Computed values

| Formula | Functional | Remark | Result |
|---|---|---|---|
| gas-phase reaction Sn(vinyl)Cl3 → SnHCl3 + C2H2 | ωB97M-V//PBE0-D3(BJ) | not checked against measurements | reaction enthalpy at 298 K 171.6 kJ mol⁻¹; reaction Gibbs free energy at 298 K and 1 bar 131 kJ mol⁻¹; reaction Gibbs free energy at 500 K and 1 bar 102 kJ mol⁻¹; reaction Gibbs free energy at 700 K and 1 bar 72 kJ mol⁻¹ |
| gas-phase reaction WCl5 → WCl4 + Cl | optB88-vdW//PBE0-D3(BJ) | spin-orbit coupling is treated only roughly | reaction enthalpy at 298 K 297.5 kJ mol⁻¹ |
| gas-phase reaction Ga(OtBu) → Ga(OH) + Me2C=CH2 | ωB97M-V//PBE0-D3(BJ) | not checked against measurements | reaction enthalpy at 298 K 57.7 kJ mol⁻¹; reaction Gibbs free energy at 298 K and 1 bar 10 kJ mol⁻¹; reaction Gibbs free energy at 500 K and 1 bar -25 kJ mol⁻¹; reaction Gibbs free energy at 700 K and 1 bar -60 kJ mol⁻¹ |
| the gas-phase ligand exchange Ti(CH3)Cl3 + BH3 → TiH(CH3)Cl2 + BH2Cl | ωB97M-V//ωB97X-D3(BJ) | not checked against measurements | enthalpy of reaction at 298 K 83.9 kJ mol⁻¹; Gibbs free energy of reaction at 100 °C and 1 bar 72.2 kJ mol⁻¹; Gibbs free energy of reaction at 200 °C and 1 bar 69.2 kJ mol⁻¹; Gibbs free energy of reaction at 300 °C and 1 bar 66.2 kJ mol⁻¹; Gibbs free energy of reaction at 400 °C and 1 bar 63.2 kJ mol⁻¹ |